When Zn3PBr3 (space group Pm, no. 6) is calculated with HSEsol, the computed Eg is 2.6 eV.

When RhLaCa2 (space group Pnma, no. 62) (spin-orbit: if heavy) is calculated with r²SCAN with the coupling to phonons, the Sommerfeld coefficient γ (r2SCAN, SOC-corrected where applicable) is 5.91 mJ/(mol K²).

When CuCdGaS3 (space group Cm) is calculated with HSE06, the εs is 9.

We ran r2SCAN on ZnGaAsS (space group R3m) and found that its E_form is -0.7 eV atom⁻¹.

We ran PBEsol, with independent particles on ScYS2 (space group R-3m, no. 166) (gap: HSE06) and found that its absorber thickness for OD = 3 at λ = 193 nm is 59 nm, its refractive index n of the film at 193 nm is 2.08 and its extinction coefficient κ of the film at a wavelength of 193 nm is 1.79.

When a (103)-oriented surface of Zn2AgCu (space group P4/mmm, no. 123) is calculated with r2SCAN, the surface energy γ is 1.2 J/m².

When Al2Te2O5(TeO3)2 (space group P1) is calculated with HSE06, the computed minimum direct energy gap is 5.10 eV, the computed Eg (with SOC) is 4.91 eV, the mass per unit volume is 3.89 g/cc and the ΔE vs. competing phases is 25 meV/atom.

When a (010)-oriented surface of RuLaCa2O6 (space group Pc, no. 7) is calculated with r2SCAN, the ionization energy is 5.3 eV.

When Al2SbP (space group I-42d) is calculated with r²SCAN+rVV10, the phononic thermal conductivity κph parallel to the crystallographic a axis at 300 K from the BTE at the r2SCAN level is 32.77 W m-1 K-1, the b-axis κl at T = 300 K obtained by solving the BTE with the r²SCAN functional is 32.77 W m-1 K-1, the κph ∥ c (300 K, BTE, r2SCAN) is 30.23 W m-1 K-1, the phonon mean free path at which the normalized cumulative κL reaches 0.5 (BTE with r2SCAN, T = 300 K) is 543.0 nm, the r2SCAN-BTE orientationally averaged lattice thermal conductivity at 300 K in the isotopically pure limit is 32.31 W m-1 K-1 and the relative weight of four-phonon processes in the scattering of heat-conducting phonons at 300 K (r2SCAN Boltzmann transport) is 7.3 %.

When BeAg2SiTe4 (space group I-42m, no. 121) is calculated with r2SCAN, the volume per atom is 28 A^3/atom.

We ran G0W0 with spin-orbit coupling on Ag2SiO3 (silver metasilicate) (space group P212121, no. 19) and found that its computed Eg is 2.5 eV.

We ran r2SCAN on Fe4NbZr (space group F-43m, no. 216) and found that its mass per unit volume is 7.89 g/cc, its ΔE vs. competing phases is 28 meV/atom, its cohesion energy is 5.22 eV atom⁻¹ and its DOS(EF) is 0.84 per eV per atom.

We ran r2SCAN on a (01-12)-oriented surface of ferroelectric lithium tantalate (space group R3c, no. 161) and found that its surface energy γ is 1.1 J/m².

We ran r2SCAN on SnLa4Te3 (space group I4/mmm, no. 139) and found that its K0 is 55 GPa.

We ran r2SCAN on NiGeO3 (space group R-3, no. 148) and found that its frequency of the lowest Γ-point optical mode is 179 cm^-1.

When TiGeO4 (space group P-421m, no. 113) (temperature: 300) is calculated with r2SCAN, the r2SCAN-BTE phonon thermal conductivity at 300 K, maximised over all directions is 8.67 W m-1 K-1, the r2SCAN-BTE orientationally averaged lattice thermal conductivity at 300 K in the isotopically pure limit is 8.47 W m-1 K-1, the relative weight of four-phonon processes in the scattering of heat-conducting phonons at 300 K (r2SCAN Boltzmann transport) is 12.9 %, the phonon mean free path at which the normalized cumulative κL reaches 0.5 (BTE with r2SCAN, T = 300 K) is 9.8 nm, the phononic thermal conductivity κph parallel to the crystallographic a axis at 300 K from the BTE at the r2SCAN level is 8.67 W m-1 K-1 and the b-axis κl at T = 300 K obtained by solving the BTE with the r²SCAN functional is 8.67 W m-1 K-1.

We ran PBEsol, from the optical spectrum on NiAs-type palladium antimonide (wavelength: 633, thickness: 10) and found that its ħω_p (Drude) is 6.77 eV.

We ran r2SCAN on a (011)-oriented surface of PtY2 (space group Pnma, no. 62) and found that its surface energy γ is 1.2 J/m².

When HgAg2GeSeS3 (space group Cm, no. 8) is calculated with ensemble Monte Carlo (on r²SCAN's valleys corrected by HSE06) (remark: with imaginary phonons left out), the drop in electron drift velocity from its peak to its value at twice the peak field is 26 %, the electron vd,max is 1.61 10⁷ cm/s, the E-field to attain 90% of max. electron velocity is 20 kV/cm, the MC-simulated electron mobility μn along the applied field is 800 cm2/V·s, the threshold field Eth for peak electron velocity is 27 kV/cm and the average electron energy at 100 kV/cm is 0.778 eV.

When alpha-zinc silicate is calculated with harmonic phonons in HSE06 (as a correction to r²SCAN's), the average phonon frequency (HSE06) is 427 cm^-1, the HSE06 zero-point energy is 79.4 meV/atom, the minimum phonon frequency over cell-doubling q-points from HSE06 (negative values denote imaginary frequencies) is 46 cm^-1, the maximum phonon frequency (HSE06) is 1007 cm^-1, the HSE06 rms displacement of O along one axis at 0 K is 0.0568 Å and the average force constant of oxygen (HSE06) is 309 N/m.

When Sb3Te2 (space group R-3m, no. 166) is calculated with r²SCAN+rVV10, the volume per atom is 31 A^3/atom.

We ran r2SCAN on Y4ZrRh5 (space group P4/mmm) and found that its K0 is 126 GPa.

We ran r²SCAN+rVV10 on a (112)-oriented surface of Ga2SiTe (space group I-42d, no. 122) (remark: may be polar) and found that its surface energy γ is 0.9 J/m².

When a (010)-oriented surface of CrB-type tantalum monoboride is calculated with r2SCAN, the WF is 4.8 eV. In the lab, TaB (Cmcm) shows a work function of 2.9 eV.